Simulation summary

According to PBE, a 2D slab of TaS2 (tantalum disulfide) (remark: doubtful: it includes the strain energy of another functional's geometry) has an energy of formation of -1.06 eV per atom.
According to LDA, Al2In2SbAsP2 (Pmm2, no. 25) (superlattice with a 3 + 3 repeat) has an energy of formation of -0.29 eV per atom.
At the LDA level, VAlSe4 (P2/m, no. 10) shows a net moment of 0.00 μB per atom.
Measurements on AgInSe2 (I-42d) find a formation enthalpy of -241.8 kJ/mol. According to r2SCAN, chalcopyrite silver indium selenide has an energy of formation of -0.53 eV per atom.
At the HSE06 level, a 2D slab of GaSe (gallium selenide) shows an electron affinity of 3.39 eV.
At the MACE-MPA-0 (machine-learned potential) level, Al2LaSbO6 (P4/mmm) (1 + 1 superlattice) shows a shear modulus (Hill average) of 107.6 GPa, a Young's modulus (Hill average) of 269.5 GPa, a Poisson's ratio (Hill average) of 0.252, a longitudinal speed of sound in a polycrystal of 7.215 km/s, a transverse speed of sound in a polycrystal of 4.155 km/s and an elastic Debye temperature of 618.8 K.
At the PBE0@PBE level, a 2D slab of BiSbSe2Te (bilayer, 180° twist, Se on top of Te) (remark: doubtful) shows an ionization potential of 5.76 eV.
According to PET-OMat-S (machine-learned potential), MnPtPdNi (Pmmm) has a volume of 13.9 Å³ per atom.